Calculated properties

According to DFT (r2SCAN), CuAu (P4/mmm) (CuAu I-type structure) has a Bader charge of Au on the site beside 8 Cu and 4 Au of -0.34 e and a Bader charge of Cu on the site beside 8 Au and 4 Cu of 0.34 e.

At the r²SCAN+rVV10//rev-vdW-DF2 level, the reaction 1/2 [ScI3]2(g) + 7/2 Si2Cl6(g) → ScSi(s) + 3 SiCl4(g) + 3 SiCl3I(g) (remark: this method missed its lab check, putting depositions too far uphill) shows a ΔE<sub>elec</sub> of reaction of 1.15 eV, a Gibbs reaction energy at 200 °C, all gases at 1 bar each of -0.07 eV, a Gibbs reaction energy at 300 °C, all gases at 1 bar each of -0.30 eV and a Gibbs reaction energy at 400 °C, all gases at 1 bar each of -0.51 eV.

According to HSE06-D3//r²SCAN+rVV10, hexafluorobutadiene adsorbed on Si(100)-(2×1), with one F on each dimer atom (coverage 0.85 per nm², intact) (remark: not checked against measurements; at best metastable, as a reacted form is lower in r2SCAN+rVV10) has an adsorbate binding energy E<sub>b</sub> (more negative = stronger binding) of -0.26 eV.

According to PBEsol on r²SCAN+rVV10 geometries, an unsupported (001) nanosheet comprising 6 cationic layers of m-Hf<sub>0.5</sub>Zr<sub>0.5</sub>O<sub>2</sub> (P21/c) (Hf/Zr alternating planes, 2×1 cell, bare surfaces, 2 La_Hf and 1 V_O per 53 Å² cell, dopants in the surface cation layer of the face whose vacuum level was lower before doping) (remark: the same calculation in r2SCAN+rVV10 missed its lab check; includes a lasting rearrangement of the host) has an energy of segregation from the slab's innermost layers (negative when energetically favourable) of -1.211 eV per La.

According to rev-vdW-DF2, atomic Si adsorbed on Si-terminated Mo3Si(110) precovered with 17.7 Si per nm² (1.35 nm² cell) (remark: this method missed its lab check on clean surfaces; the surface itself rearranges; the search may have missed a lower arrangement of the layer) has a ΔE<sub>form</sub> (ref. SiH<sub>4</sub>(g) and H<sub>2</sub>(g)) of -0.09 eV and a change in adsorbate binding energy from the clean surface (positive = weakened, negative = strengthened) of 0.49 eV.

According to HSE06 on r²SCAN geometries, an O atom (of a hydroxyl; neighbours Ga at 1.90 Å (which has 4 O), Ga at 1.95 Å (5 O); H at 1.002 Å; 1.0 Å from the defect) at interstitial H (charge +1; as a hydroxyl; nearest metals Ga at 2.2 Å, Ga at 2.4 Å, Ga at 2.5 Å, In at 2.9 Å and Ga at 3.3 Å) in indium gallium oxide (amorphous, 1 In per 2 Ga) (remark: such values missed their lab check; a learned potential made the glass; the sign means little, as η is near 1) has a ¹⁷O C_Q of 4.96 MHz and an EFG tensor asymmetry of 0.90.

At the binary-encounter-Bethe (BEB) theory on G0W0 levels//ωB97X-D3(BJ) level, gaseous GaH2(NEt2) (name: (diethylamido)dihydridogallium) (remark: not checked against measurements) shows a k<sub>ion</sub> (Maxwellian electrons, k<sub>BT</sub> = 2 eV) of 5e-16 m³/s, a k<sub>ion</sub> (Maxwellian electrons, k<sub>BT</sub> = 3 eV) of 3.8e-15 m³/s, a k<sub>ion</sub> (Maxwellian electrons, k<sub>BT</sub> = 5 eV) of 2.4e-14 m³/s and a k<sub>ion</sub> (Maxwellian electrons, k<sub>BT</sub> = 10 eV) of 1.3e-13 m³/s.

According to RPBE//rev-vdW-DF2, RuF5 adsorbed on the Al/Ru termination of RuAl(110) (remark: the same calculation in rev-vdW-DF2 missed its lab check on binding energies) has a Gibbs adsorption energy within the harmonic approximation at 200 °C and 10 Pa of -2.41 eV, a Gibbs adsorption energy within the harmonic approximation at 300 °C and 10 Pa of -2.13 eV and a Gibbs adsorption energy within the harmonic approximation at 400 °C and 10 Pa of -1.85 eV.

According to harmonic transition-state theory on r²SCAN+rVV10//rev-vdW-DF2, bond scission in adsorbed SiHC(CH3)(NCH3)2 yielding SiC(CH3)(NCH3)2* + H* on the Ni/Si termination of NiSi(010) (Miller indices for b < a < c) (remark: the same calculation in rev-vdW-DF2 missed its lab check on barriers; the surface itself rearranges) has a log10(k<sub>1</sub>/s⁻¹), forward step, T = 200 °C of 8.5, a log10(k<sub>1</sub>/s⁻¹), forward step, T = 300 °C of 9.3 and a log10(k<sub>1</sub>/s⁻¹), forward step, T = 400 °C of 9.9.

At the HSE06 ΔSCF on r²SCAN+rVV10 geometries level, a surface Hf atom (bonded to 6 O, and to O of the adsorbate; 1.1 Å below the adsorbate-free surface's top heavy atom) beside intact adsorbed acetic acid on hydroxylated (001) surface of monoclinic HfO<sub>2</sub> with 7.6 bridging OH groups per nm² (adsorbed at a surface density of 0.95 × 10¹⁴ per cm²) (remark: its lab check passed, but had no case like this; at best metastable, as a reacted form is lower; less sure for a transition metal in a compound) shows a Hf 4f7/2 binding energy shift relative to the substrate peak of 0.07 eV.

According to ωB97X-D3(BJ), the post-reaction complex of the ligand exchange TiHI<sub>3</sub> + AlH<sub>3</sub> → TiH<sub>2</sub>I<sub>2</sub> + AlH<sub>2</sub>I in the gas phase (2S+1 = 1) has a r_Ti–I (bond cleaved in the reaction) of 2.81 Å, a Mayer bond order for the titanium–iodine bond that undergoes cleavage in the reaction of 0.58, a r_Al–H (bond cleaved in the reaction) of 2.85 Å, a Mayer bond order for the aluminum–hydrogen bond that undergoes cleavage in the reaction of 0.03, a r(Ti–H) for the bond made in the reaction of 1.64 Å and a Mayer bond order of the Ti–H bond formed in the reaction of 0.94.

According to r²SCAN ΔSCF on r²SCAN+rVV10 geometries, a surface N atom (bonded to 2 Si, and to Si of the adsorbate; 0.2 Å below the adsorbate-free surface's top heavy atom) beside reacted SiHMe3 (split into C2H7Si (on N and Si) and CH3 (on Si)) on bare β-Si<sub>3</sub>N<sub>4</sub> (0001) surface (adsorbed at a surface density of 0.67 × 10¹⁴ per cm²) (remark: its lab check passed, but had no case like this; the surface is metastable, as it has a lower form; other products may be lower) has a BE(N 1s) relative to E<sub>vac</sub> of the surface prior to adsorption (single-line experimental calibration) of 403.43 eV, a N 1s binding energy shift relative to the substrate peak of 0.80 eV, an initial-state term of ΔE<sub>B</sub>(N 1s) relative to the substrate line of 0.73 eV and a core-hole screening contribution to the N 1s BE shift relative to the substrate signal of 0.07 eV.

According to LAK on r²SCAN geometries, an In atom (bonded to 6 O at 2.08 to 2.54 Å) in amorphous In-Ga-Zn oxide (In:Ga:Zn = 2:3:1) (defect-free, quenched sample 7) (remark: such values missed their lab check, which had only other elements; a learned potential made the glass) has a ¹¹⁵In quadrupole coupling C_Q (eQV_zz/h) of 287 MHz.

According to RPBE//rev-vdW-DF2, HCHO* → CH<sub>2</sub>* + O* on Al/Cu-terminated θ-CuAl<sub>2</sub>(101) has a transition-state energy relative to the adsorbed reactant of 0.91 eV and a transition-state energy referenced to the vapor-phase reactant of -0.01 eV.

According to DFT-PBEsol, the band of the symmetric Si-C stretch of CH3 bonded to Si (one mode per cell) at the reacting site before the step O-SiMe3* + TiCl4 → O-TiCl3* + SiMe3Cl (earlier: SiMe3(NMe2) binds at O-H and loses NMe2 as HNMe2) on hydroxylated α-Al<sub>2</sub>O<sub>3</sub>(0001) surface with 15.3 bridging OH groups per nm² (A<sub>cell</sub> = 1.4 nm²) (remark: not checked against measurements; rough, from few k-points) has a per-cell infrared absorption intensity summed over x and y in the surface plane of 46 km/mol.

According to G0W0@ωB97X-D3(BJ)//ωB97X-D3(BJ), gaseous GeMe3(NEtMe) (name: (ethylmethylamino)trimethylgermane) (remark: not checked against measurements) has an electron binding energy of occupied level 14, numbered downward from the highest with degenerate levels taken together of 21.5 eV, an electron binding energy of occupied level 15, numbered downward from the highest with degenerate levels taken together of 22.0 eV, an electron binding energy of occupied level 16, numbered downward from the highest with degenerate levels taken together of 22.8 eV, an electron binding energy of occupied level 17, numbered downward from the highest with degenerate levels taken together of 23.7 eV and an electron binding energy of occupied level 18, numbered downward from the highest with degenerate levels taken together of 27.2 eV.

At the r²SCAN+rVV10 level, C diffusion in bulk Mo (remark: the same calculation in r2SCAN missed its lab check) shows a relative stability of substitutional C (energy above the lowest-energy C state there) of 1.46 eV and a relative energy of interstitial C, referenced to the most stable C state there of 0.00 eV.

At the r²SCAN ΔSCF on HSE06 geometries level, a Hf atom (bonded to 6 O at 2.05 to 2.39 Å; 2.0 Å from the defect's centre; 6.3 Å into the monoclinic HfO2 from the other interface) at an O vacancy (charge 0; 5.9 Å into the monoclinic HfO2 from the interface) in a stack of monoclinic HfO2(001) on amorphous SiO2 (remark: atoms' shifts narrowly missed their lab check; one small model of the interface; the frozen core made Hf's shifts 21% too large in test molecules) shows a shift in the hafnium 4f binding energy from its average in the interior of the monoclinic HfO<sub>2</sub> in the structure without the defect of -0.49 eV.

At the HSE06 ΔSCF on r²SCAN geometries level, a Li<sub>Ga</sub>-V<sub>N</sub> pair in wurtzite gallium mononitride (P6<sub>3</sub>mc) (charge +1, atom: N with 3 Ga at 1.88 to 1.90 Å and 1 Li at 1.93 Å, 1.9 Å from the defect) (remark: such values missed their lab check) shows a N 1s core-level shift relative to the perfect crystal of -0.74 eV.

At the DFT (r2SCAN) level, lanthanum sesquioxide (La<sub>2</sub>O<sub>3</sub>) (P-3m1) (A-type structure, uniaxial tension along [2-1-10], all other stress components relaxed) shows an ε<sub>trans</sub> (⊥ load, ⊥ [01-10]) at ε<sub>axial</sub> = +1% of -0.2 %, an ε<sub>trans</sub> (⊥ load, ⊥ [01-10]) at ε<sub>axial</sub> = +2.5% of -0.5 % and an ε<sub>trans</sub> (⊥ load, ⊥ [01-10]) at ε<sub>axial</sub> = +5% of -0.9 %.

According to r²SCAN on HSE06 geometries, Al on Y's site next to Zr on Y's site in cubic Y2O3 (Ia-3) (charge 0, spin 1/2, on the Y site with 6 O at a mean 2.28 Å and the Y site with 6 O at a mean 2.28 Å, about C1 symmetry, nucleus: Y with 6 O at 2.24 to 2.42 Å, with the most spin) has a ∫(ρ↑ − ρ↓) dV over the atom's Voronoi cell of 0.194 electrons.

According to hybrid DFT (HSE06), an O vacancy near the interface of HfSiO4 on Si(001) (1.2 Å into the amorphous HfSiO4 from interface 2, the lower (001) face of Si against HfSiO4, at a site bonded to 1 Hf + 1 Si) (remark: one site in one model; one charge is only metastable; this method missed its lab check) has a Fermi energy relative to the Si VBM at which charge states +1 and 0 are equally stable of -0.31 eV, a (+1/0) charge transition level below the CBM of Si of 1.44 eV, a defect level (+1/0) above E<sub>V</sub> of a-HfSiO<sub>4</sub> of 2.99 eV and a separation between the amorphous HfSiO<sub>4</sub> conduction-band edge and the +1/0 trap level, E<sub>C</sub> − E<sub>t</sub> of 2.91 eV.

According to rev-vdW-DF2//r²SCAN+rVV10, the reaction AsH2C(CH3)3(g) + Cl* → AsHC(CH3)3* + HCl(g) (exchange with a surface group; the molecule's H atom bonds to the surface group's Cl atom, and the rest of the molecule stays on the surface) at a surface In atom at the trench's edge on otherwise clean InAs(001)-β2(2×4) surface (H adsorbed on a neighbouring As atom, 2.96 nm² slab cell) (remark: not checked against measurements; a lower path may exist; the saddle may be that of another motion) has a ΔE‡ (from the adsorbed state) of 1.15 eV, a transition state energy with respect to the isolated reactants of 0.32 eV, an energy barrier of the reverse surface reaction, from adsorbed products of 0.04 eV and an E<sub>a</sub>,overall incl. desorption (largest energy increase from any state to a later one) of 1.62 eV.

At the rev-vdW-DF2 level, cyclo[CH<sub>2</sub>CH<sub>2</sub>CHCHCHCHCHCH] adsorbed on an Al/Cu-terminated η2-CuAl(001) slab (axes b < c < a) (remark: this method missed its lab check on binding energies) shows a Gibbs adsorption energy within the harmonic approximation at 200 °C and 10 Pa of -1.26 eV, a Gibbs adsorption energy within the harmonic approximation at 300 °C and 10 Pa of -0.97 eV and a Gibbs adsorption energy within the harmonic approximation at 400 °C and 10 Pa of -0.68 eV.

According to DFT (LDA), monoclinic ZrO<sub>2</sub>:(N,Cl) (P21/c, N on 3.12% and Cl on 3.12% of anion sites) (supercell of Zr<sub>32</sub>O<sub>60</sub>N<sub>2</sub>Cl<sub>2</sub>, σ<sub>ij</sub> = 0 for all components) (remark: not checked against measurements) has a smallest pseudocubic lattice constant of 5.119 Å, a middle pseudocubic lattice parameter of 5.225 Å and a longest pseudocubic lattice parameter of 5.234 Å.

According to DFT (r2SCAN), interstitial B at the Σ5 (310)[001] symmetric tilt grain boundary in fcc Cu (one B atom per 0.20 nm² of boundary, pulled along its normal at 0 K with the lateral lattice held, 40-site bicrystal 3.6 Å across at its narrowest with boundaries 12 Å apart, strain counted from the clean bicrystal's length) has a distance between the Cu–Cu neighbours stretched most by the load at the highest stress of 4.12 Å, a radius of the largest void at peak stress, measured to the nearest nucleus of 2.2 Å and a largest lateral slip between neighbouring atoms at the highest stress of 0.5 Å.

At the r²SCAN on r²SCAN+rVV10 geometries level, a C atom (in C5H5; bonded to 2 C, and to Si of the surface) of reacted MgCp2 (turned into C10H10ClMg (with Cl from the slab, on Cl and Si)) on Si<sub>0.5</sub>Ge<sub>0.5</sub>(100)-(2×1):Cl with one Cl per dimer atom (adsorbed at a surface density of 0.82 × 10¹⁴ per cm²) (remark: one random arrangement of the alloy; other products may be lower; less sure, as electrons probably drifted into a level that the hole pulls down) shows a q<sub>Bader</sub>(C) with the core hole (hole charge included) of -1.47 e and a change in adsorbate Bader electron population from the ground state to the core-hole state (overestimates electron transfer) of 0.29.

According to DFT (r2SCAN), an O atom (bonded to 2 In and 1 Zn; 3.52 Å from the defect) at an O vacancy with one H 3.5 Å away (charge -1; as H on metal; the missing O was bonded to 3 In and 1 Zn; the metals nearest to the vacant site are Zn at 1.5 Å, Zn at 1.7 Å, Zn at 1.8 Å, Zn at 2.4 Å and Zn at 3.2 Å) in amorphous InGaZnO<sub>4</sub> (a-InGaZnO<sub>4</sub>) (remark: not checked against measurements; a learned potential made the glass; metals trap two of the electrons, and in HSE06 such forms are almost never as stable as charge +1; includes a lasting rearrangement of the glass; without the cell's charged background, about 0.2 eV higher per unit of positive charge; with the core hole its sign may differ) has an initial-state O 1s core-level shift (CLS) from the mean O binding energy in the defect-free film of -0.46 eV and an initial-state O 1s core-level shift (CLS) from the same atom's binding energy in the pristine structure of 0.16 eV.

According to optB86b-vdW on r²SCAN geometries, vacancy-mediated migration of Hf in Ru<sub>2</sub>Al<sub>3</sub> (I4/mmm) (Hf on an Ru site next to an Ru vacancy, the lowest-energy complex having Hf shifted to Al's site, μ limits set by elemental references or spontaneous vacancies, other phases excluded) (remark: the same calculation in r2SCAN missed its lab check; an upper bound; diffusion in real samples may be far faster) has a Q with thermal equilibrium vacancies (Ru-rich limit) of 5.14 eV and a Q with thermal equilibrium vacancies (Al-rich limit) of 3.46 eV.

According to r²SCAN+rVV10, the reaction H(g) + Cl* → HCl(g) (abstraction by a radical) at a surface Si atom on otherwise H-terminated 4H-SiC(0001) (H adsorbed on a neighbouring Si atom, 0.98 nm² slab cell) has a q<sub>Bader</sub> of the reacting Si atom at the TS of 2.54 e, a q<sub>Bader</sub> of the reacting Cl atom at the TS of -0.51 e and a q<sub>Bader</sub> of the reacting H atom at the TS of 0.10 e.

According to optB86b-vdW on r²SCAN geometries, Si<sub>Al</sub> in rhodium aluminide (RhAl) (Pm-3m) (remark: not checked against measurements) has a Si impurity formation energy, referenced to bulk Si and bulk Al of 1.04 eV.

At the optB88-vdW//rev-vdW-DF2 level, SiH<sub>2</sub>Cl<sub>2</sub>(a) → SiH<sub>2</sub>Cl(a) + Cl(a) on Si-terminated NbSi<sub>2</sub>(10-12) predosed to a coverage of 16.3 F atoms/nm² (lateral cell area: 1.53 nm²) (remark: the same calculation in rev-vdW-DF2 missed its lab check on clean surfaces' barriers; the surface itself rearranges; the layer rearranges into a lower form than its reference; it may split as it lands; the layer has a lower arrangement that the search missed; the barrier may be far too high, as the path may not begin at the reactant's lowest pose; counts from the reactant's rearranged layer; the top may be too high, as its layer is in a higher form than the reactant's; may include a further rebuilding of the surface) shows a transition-state energy relative to the adsorbed reactant of 5.41 eV.